a slab model of the antipolar orthorhombic Pbca HfO2 (100) surface (free-standing, 4 cation layers) (indexed on a 10.0 × 5.2 × 5.0 Å cell, bare) was studied in r²SCAN+rVV10 (remark: not checked against measurements; it may have no barrier to the lower form; only metastable), where its mean bond distance from surface O to its 2 nearest-neighbor cations equals 1.98 Å, its mean Bader charge of 2-coordinate oxygen at the surface equals -1.23 e, its mean bond distance from surface O to its 4 nearest-neighbor cations equals 2.21 Å and its mean Bader charge of 4-coordinate oxygen at the surface equals -1.36 e.
Within r²SCAN+rVV10, a free-standing Hf0.5Zr0.5O2 slab (parent phase: polar orthorhombic Pca21, orientation: (001), cation layers: 12) (polar axis c, Hf and Zr in alternate planes, bare, faces named by its polarization as cut) (remark: not checked against measurements; the film left that phase as it relaxed, and what it became depends on the search) is found to have a mean cation–O bond length for 2-coordinate O on the positively polarized surface of 2.02 Å, a mean net Bader charge of O coordinated to 2 metal atoms at the positive polar face of -1.27 e, a mean cation–O bond length for 3-coordinate O on the positively polarized surface of 2.09 Å and a mean net Bader charge of O coordinated to 3 metal atoms at the positive polar face of -1.32 e.